DFT results

formula & symmetry & functional & elastic stiffness C11 [GPa] & elastic stiffness C12 [GPa] & elastic stiffness C13 [GPa] & elastic stiffness C22 [GPa] & elastic stiffness C23 [GPa] & elastic stiffness C33 [GPa] \\
\hline
orthorhombic titanium cobalt nitride (Ti₄CoN₂) & Cmcm, no. 63 & DFT-r2SCAN & 416 & 134 & 103 & 382 & 133 & 397 \\
C12H18Au2CuN6 & P21 & r²SCAN+rVV10 & 26.2 & 14.3 & 11.8 & 20.1 & 9.4 & 11.4 \\